the first intermediate in the aqueous cleavage of the Si-O bond of Si(OH)F2-OSi(OH)3 (a cluster model of SiO2) by two HF, 3 further explicit waters, etchant at 1 mol/L, its parts already together, associative path; at this point: adduct by B3LYP-D4/C-PCM → Si–O distance to the leaving group 1.656 angstrom
first intermediate in the aqueous cleavage of the Si-O bond of Si(OH)2F-OH by H2F3⁻, 3 further explicit waters, etchant at 1 mol/L, associative path; at this point: adduct by B3LYP-D4/C-PCM → Si–O distance to the leaving group 1.690 angstrom
second TS in the aqueous Si-O bond-breaking reaction between HF and the Si(OH)<sub>2</sub>F-OSiH<sub>3</sub> cluster model of SiO<sub>2</sub>, 6 further explicit waters, etchant at 1 mol/L, associative path; at this point: H transfer by B3LYP-D4/C-PCM → Si–O distance to the leaving group 1.908 angstrom, magnitude of the imaginary wavenumber 273 cm-1
SiO<sub>2</sub> model cluster Si(OH)<sub>2</sub>F-OSiH<sub>3</sub> at the third transition state of its silicon–oxygen bond cleavage by H<sub>3</sub>PO<sub>4</sub> in aqueous medium, 6 further explicit waters, etchant at 1 mol/L, associative path; at this point: Si-O breaks by B3LYP-D4/C-PCM → Si–O distance to the leaving group 2.312 angstrom, magnitude of the imaginary wavenumber 131 cm-1
second transition state in the aqueous cleavage of the Si-O bond of SiF-O at a corner of the prism Si6O9, on the edge between its two triangles, whose other corners bear H (a cluster model of SiO2) by acid hydrolysis with H3O⁺, 3 further explicit waters, etchant at 1 mol/L, associative path; at this point: Si-O forms by B3LYP-D4/C-PCM → Si–O distance to the leaving group 1.651 angstrom, magnitude of the imaginary wavenumber 59 cm-1, d(Si–O) of the forming bond 2.927 angstrom, attack angle relative to the bond to the leaving group 179 °